Simulation summary

Compound & System & Method & Remark & Ti 2p3/2 BE (vs. E_F, one-point calibration to experiment) [eV] \\
\hline
pristine TiN (100) facet & surface Ti atom (bonded to H and 5 N, and to B of the adsorbate; 0.1 Å below the adsorbate-free surface's top heavy atom; one of 2 alike) beside intact adsorbed BH3, areal coverage of 0.86 per square nanometer & PBEsol ΔSCF on r2SCAN+rVV10 geometries & its lab check passed, but had no case like this; its calibration, in a metal, may not carry over & 454.82 \\
pristine C54 TiSi2(001) & surface Ti atom (bonded to 8 Si, and to Br of the adsorbate; 0.1 Å above the adsorbate-free surface's top heavy atom; one of 2 alike) beside intact adsorbed TiBr4, areal coverage of 0.64 per square nanometer & PBEsol ΔSCF on r2SCAN+rVV10 geometries & its lab check passed, but had no case like this; the thin slab distorts; the surface is metastable, as it has a lower form; partly dissociated, with a bond stretched by over 18%; its calibration, in a metal, may not carry over & 454.01 \\